r2SCAN predicts that P_S (site 2 of 4) in Cd₃Mg₂S₄Se in Imm2, no. 44 (1 of 20 replaced) has an energy of substitution of 2.72 eV.
HSE06+D3 predicts that an atomically thin sheet of TiHf₃S₄Se₄ in Pm, no. 6 (thickness 1 layer) has a computed band gap Eg of 1.08 eV.
PBEsol predicts that Au₃Ag intermetallic in Pmm2, no. 25 has an electronic density of states near the Fermi level (within about 0.4 eV) of 0.277 states/eV per atom.
r2SCAN gives the (101̄0) face of Mg₂Ni₃P (magnesium nickel phosphide) in P6₃/mmc, no. 194 (8.5 Å slab) a work function of 4.07 eV.
PBEsol gives SbAs3N4O4 in P1 an electron effective mass of 0.51 m_0.
vdW-DF-cx predicts that a neutral P-on-B antisite (site 1 of 4) in B4P3As in P3m1 (32-atom cell, from the pure elements) (remark: doubtful: it includes the strain energy of another functional's geometry) has a formation energy E_f of 3.48 eV.
HSE06 gives Ba₂MoO₄ (barium molybdenum oxide) in I4/mmm, no. 139 (remark: doubtful: a missing or small moment may come from starting with too little spin, or none) an electronic density of states near the Fermi level (within about 0.4 eV) of 0.310 states/eV per atom.
HSE06 predicts that rocksalt gallium telluride(110) surface (10.2 Å slab) has a work function of 4.65 eV.
r2SCAN predicts that vanadium on the Ir site in Cu3Au-type Ir₃Ti (1 of 24 replaced) has an a-axis lattice constant of 3.852 Å, a mean dopant-site bond length (CN = 12) of 2.725 Å and a per-atom volume change ΔV/V0 of 0.100 %.
HSE12s predicts that the (110) surface of V2AuS4 in Imm2 (12.3 Å film) has a computed band gap Eg of 0.59 eV.
HISS predicts that Li_Bi in rhombohedral bismuth ferrite in R3c, no. 161 (1 of 8 replaced) has a computed largest energy gap near the Fermi level of 2.285 eV, a computed gap between the highest occupied and lowest unoccupied levels of 2.285 eV, a net μ_spin per cell of 2 Bohr magnetons and a highest spin moment of any atom of 4.144 Bohr magnetons.
WC predicts that Ga_Cd in CdMgSi₂P₄ in I4̄, no. 82 (1 of 4 replaced) (remark: doubtful: it includes the strain energy of another functional's geometry) has an energy of substitution of 0.47 eV.
HSEsol+SOC gives the (010) surface of AgBi2O3F in P21/m (7.1 Å film) a valence band maximum below the vacuum level of 6.11 eV.
r2SCAN predicts that Co_Ni in MnFe₄Pt₃Ni₂ intermetallic in C2/m, no. 12 (1 of 6 replaced) (remark: doubtful: the cells may differ in a second way, such as a distortion that only some of them made, so their differences needn't come from the stated change) has an energy of substitution of 0.05 eV.
r2SCAN+rVV10+SOC gives W₂IrPt intermetallic in P4/mmm, no. 123 an electronic density of states near the Fermi level (within about 0.2 eV) of 0.525 states/eV per atom and an average vF of 5.008 10⁵ m/s.
PBEsol predicts that Zr_Ca in CaAg₂In₂ intermetallic in Fmmm, no. 69 (1 of 6 replaced) has an energy of substitution of 1.47 eV.
PBEsol gives the (0001) face of FeRh₄Si₂ (iron rhodium silicide) in R3̄m, no. 166 (13.3 Å slab) an E_surf of 1.98 J m⁻².
rev-vdW-DF2 predicts that the (001) surface of Sr3Zn3Ga in P-1 (14.6 Å film) (remark: doubtful: the cell's symmetry or starting geometry may have kept it from a lower structure) has a work function of 3.56 eV.
r2SCAN+rVV10 gives neutral Hᵢ in α-NiK₃O₂ (pure-element reservoirs, 24-atom supercell) (remark: doubtful: it includes the strain energy of another functional's geometry) a formation energy E_f of 0.16 eV.
rev-vdW-DF2 predicts that the (001) face of Rh₅CuAl₆ intermetallic in Immm, no. 71 (19.1 Å slab) has a work function of 4.96 eV.
PBEsol gives the (0001) surface of Ti3W4 in R-3m (6.3 Å film) a work function of 4.40 eV.
r2SCAN gives neutral V_Cd (site 2 of 4) in ZnCd₄S₄Te in Cm, no. 8 (pure-element reservoirs, 30-atom supercell) a formation energy E_f of 1.84 eV.
LDA gives a sheet of Ga4Se3S in Pmc21 (2 layers) a computed direct gap Eg,dir of 1.602 eV.
HSE06 gives neutral Sᵢ in ZnBaS₂O₈ in P3̄, no. 147 (cell size N_atoms = 36) a maximum displacement of a host atom from its unrelaxed position of 0.873 Å.